{"formula": "Cu3Au-type MnZn₃", "xc": "PET-OMat-S (machine-learned potential)", "remark": "not the ground state", "polycrystalline longitudinal sound velocity [km s⁻¹]": 5.730, "polycrystalline transverse sound velocity [km s⁻¹]": 2.993, "Debye characteristic temperature from elastic data [K]": 424.7}
{"formula": "KRbCd₂F₆", "sg": "#225", "xc": "GGA-PBE", "polycrystalline longitudinal sound velocity [km s⁻¹]": 4.429, "polycrystalline transverse sound velocity [km s⁻¹]": 2.278, "Debye characteristic temperature from elastic data [K]": 288.4}
{"formula": "Cr₂CoPb", "sg": "#225", "xc": "SevenNet-l3i5 (machine-learned potential)", "polycrystalline longitudinal sound velocity [km s⁻¹]": 4.022, "polycrystalline transverse sound velocity [km s⁻¹]": 1.721, "Debye characteristic temperature from elastic data [K]": 233.5}
{"formula": "ordered Sn₀.₁₂₅Si₀.₈₇₅", "sg": "#215", "case": "at the lattice parameters of Si₇Ge", "xc": "GGA-PBEsol", "polycrystalline longitudinal sound velocity [km s⁻¹]": 7.386, "polycrystalline transverse sound velocity [km s⁻¹]": 3.990, "Debye characteristic temperature from elastic data [K]": 485.6}